baddeleyite-type HfO₂, point defect Rh_Hf, in its lowest form at each charge
functional: HSE06
remark: not checked against measurements
relaxation volume in charge state 0: -1.9 Å^3

4H-SiC (space group P6₃mc), point defect B_Si, in its lowest form at each charge
functional: HSE06
remark: not checked against measurements
defect relaxation volume in charge state -1 at E_F = E_VBM: -6.2 Å^3
relaxation volume of the defect with charge -1, electron chemical potential at the CBM: -6.6 Å^3
∂E^f/∂ε_biax, (001) plane, tensile ε > 0, q = -1, E_F = VBM: 199 meV/%
formation energy change per unit tensile strain under [100] uniaxial stress, q = -1, E_F at the valence band maximum: 79 meV/%

sapphire (Al₂O₃), point defect Alᵢ, in its lowest form at each charge
functional: HSE06
remark: not checked against measurements
defect relaxation volume in charge state +1 at E_F = E_VBM: 21.5 Å^3
relaxation volume of the defect with charge +1, electron chemical potential at the CBM: 29.7 Å^3
∂E^f/∂ε_biax, (001) plane, tensile ε > 0, q = +1, E_F = VBM: -370 meV/%
formation energy change per unit tensile strain under [100] uniaxial stress, q = +1, E_F at the valence band maximum: -130 meV/%

β-Ga₂O₃, N_O–Ti_Ga, in its lowest form at each charge
functional: HSE06
remark: the pair may not be bound; not checked against measurements
defect relaxation volume in charge state +2 at E_F = E_VBM: 5.0 Å^3
relaxation volume of the defect with charge +2, electron chemical potential at the CBM: 19.8 Å^3
∂E^f/∂ε_biax, (001) plane, tensile ε > 0, q = +2, E_F = VBM: -211 meV/%
formation energy change per unit tensile strain under [100] uniaxial stress, q = +2, E_F at the valence band maximum: -101 meV/%